Simulation summary

DFT (r2SCAN) predicts that ZnPt5Ti6 (space group C2/m) has an average net Bader charge per Ti atom of 1.35 e, an average net Bader charge per Pt atom of -1.54 e and an average net Bader charge per Zn atom of -0.39 e.
DFT (r2SCAN) gives V2FeNi (space group P4/mmm) a Curie temperature TC of 938 K, a TMF of 1280 K and a magnon energy bandwidth of 470 meV.